{"formula": "NbBaSbO₆", "sg": "P312, No. 149", "xc": "r²SCAN", "remark": "doubtful: the cell and its end members may not have kept one structure", "energy of mixing from BaSb2O6 and BaNb2O6 in the P-31m structure [meV/atom]": 38.76}